| formula | symmetry | system | method | calculated direct band gap [eV] |
|---|---|---|---|---|
| Ti3SiO8 | C2/m | on the lattice of Sn3SiO8 | HSE06 hybrid DFT | 2.737 |
| In3As2Sb | I-4m2 | - | PBE0 | 0.702 |
| H2HgSnO4 | Pmc21 | under biaxial strain of -1% in the (001) plane | DFT (PBEsol) | 0.198 |
| Al2AsSb | R3m | under biaxial strain of +1.5% in the (0001) plane | r2SCAN meta-GGA | 0.791 |
| Y2GeSiO7 | C2/m | -3% [100] uniaxial strain | HSE06@PBE | 6.264 |
| antifluorite rubidium sulfide | Fm-3m | - | GW (G0W0@LDA) | 3.858 |
| potassium phosphide | P63/mmc | sheared by +3.6% between the [1-100] and [0001] axes | PBE0 | 1.596 |
| Li2VNbO6 | Amm2 | - | HSE06 hybrid DFT | 3.770 |